Simulation summary

| Formula | Symmetry | Method | Mean distance d_avg of the 9 nearest atoms from the Au site [angstrom] |
|---|---|---|---|
| Hf4Pt3Au | Pm | DFT (r2SCAN) | 2.863 |